Computed values

formula & space group & functional & permittivity at 633 nm (ε1) & permittivity at 633 nm (ε2) \\
\hline
Zn$_8$Ag$_3$Y$_3$ & Immm & DFT (r2SCAN) & -11 & 16 \\
Ga$_2$ZnSc$_2$ & P4/mbm & DFT (r2SCAN) & -3.7 & 19 \\